Computed values

We ran r2SCAN+rVV10 on an unsupported 2-cation-layer (001) slab cleaved from ferroelectric o-HfO2 (Pca21) (bulk polarization along c, both surfaces with 2 H2O adsorbed apiece per 26 Å² cell, surface polarity assigned as cleaved) (remark: not checked against measurements; the film left that phase as it relaxed, and what it became depends on the search) and found that its mean d(M–O_3c) at the P⁻ surface is 2.07 Å, its average Bader charge of 3-fold cation-coordinated oxygen at the negatively polarized surface is -1.30 e, its mean bond distance to the cations for 2-coordinate OH on the negatively polarised face is 2.19 Å and its average QTAIM charge of OH with 2 cation neighbors at the surface with negative polarization charge is -0.69 e. When a free-standing (101) film of 8 cation layers cut from polar orthorhombic (Pca21) ZrO2 (polar axis c, with 1 H2O taken up on each face and 1 × (H⁺ taken off on the positive face and H⁺ added on the negative face) per 37 Å² cell) is calculated with r2SCAN+rVV10 (remark: not checked against measurements), the mean d(M–O_3c) at the P⁻ surface is 2.13 Å, the average Bader charge of 3-fold cation-coordinated oxygen at the negatively polarized surface is -1.32 e, the mean M–(μ_1-OH) distance on the P− side is 2.03 Å, the average Bader charge qB of OH attached to 1 cation on the negatively polarised face is -0.68 e, the mean bond distance to the cations for 2-coordinate OH on the negatively polarised face is 2.20 Å and the average QTAIM charge of OH with 2 cation neighbors at the surface with negative polarization charge is -0.70 e. When an unsupported 12-cation-layer (011) slab cleaved from ferroelectric o-Hf0.5Zr0.5O2 (Pca21) (adsorbate-free, polar axis c, Hf and Zr ordered in alternate layers, +/− faces defined by the as-cleaved polarization) is calculated with r2SCAN+rVV10 (remark: not checked against measurements; the film left that phase as it relaxed, and what it became depends on the search), the average bond length of 3-fold coordinated O at the positive polar surface is 2.15 Å and the avg. Bader charge of O (CN = 3, +P surface) is -1.31 e.